DFT results

1. Si, aluminum-vacancy complex, charge 0, spin 1/2, about C2h symmetry, nucleus: Si with 4 Si at 2.36 to 2.39 Å, 4.0 Å from the atom with the most spin, mean of 2 alike: hybrid DFT (HSE06) (remark: sensitive to the k-mesh) Voronoi atomic spin population ρ 0.012 electrons, s-projected spin magnetization within the atom's PAW sphere 0.001 electrons, atomic p spin population ρp (PAW sphere) 0.005 electrons